Simulation summary

Formula & Symmetry & Case & Functional & Result \\
\hline
Hf2TaS4Se2 & C2/m & sheet, 3 layers & vdW-DF-cx & electronic DOS in a window of about ±0.2 eV centered on the Fermi energy 0.342 states/eV per atom \\
Zr$_3$As$_2$ & - & (001)-oriented film, approximately 10 Å thick, with Ti on the outermost Zr sites & HSEsol & electronic DOS in a window of about ±0.2 eV centered on the Fermi energy 0.421 states/eV per atom; spin polarisation in the vicinity of the Fermi level -7.06 %; largest atomic spin magnetic moment 0.928 μB \\